Calculated properties

DFT (PBEsol) gives CmS2 [P2_1/m] a shortest Cm nearest-neighbour distance of 2.817 Å and a maximum distance from Cm to its first-shell neighbors of 2.897 Å.